Computed values

r²SCAN predicts that the Hf₂Ta₄Rh₅Ir₂Sb₇ (1̄11) surface (P1, No. 1) (remark: may be polar) has a γ_surf of 1.81 J/m2.
r²SCAN predicts that the CaLu₂O₄ (110) surface (Cmcm, No. 63) has a γ_surf of 1.42 J/m2.
r²SCAN gives the Li₁₁CuMo₆O₂₄ (110) surface (P1, No. 1) a γ_surf of 0.38 J/m2.
r²SCAN predicts that the SrPoO₃ (011̄2) surface (R3̄, No. 148) has a γ_surf of 0.45 J/m2.